At the HSE06 hybrid DFT level, CaBi2O5 (Pbca) shows a calculated lowest direct bandgap of 1.68 eV, a bandgap calculated with spin–orbit coupling (SOC) of 1.70 eV and a calculated E$_g$^dir (with SOC) of 1.70 eV.
According to r2SCAN meta-GGA, FeCoNiIr (Pmmm, no. 47) has a reflectivity at 450 nm of 60 %, a reflectivity at 550 nm of 66 %, a reflectivity at 633 nm of 66 % and a reflectivity at 650 nm of 66 %.
According to r2SCAN meta-GGA, Y$_3$AuGa$_{12}$ (P4/mmm, no. 123) has an occupation n_4p per Ga atom of 1.9 and a centroid of the occupied Ga 4p PDOS (E$_F$ = 0) of -3.61 eV.
According to r2SCAN+rVV10, C$_{16}$H$_{12}$CoN$_6$S$_2$ (C2/c, no. 15) has an E_above_hull of 237 meV atom⁻¹, an energy of cohesion of 5.14 eV/atom and a density of 1.66 g/cc.